Calculated properties

DFT-r2SCAN run on CdZn3SeTeS2 [Pmm2] (remark: without LO-TO splitting) finished: top zone-centre optical mode = 306 cm-1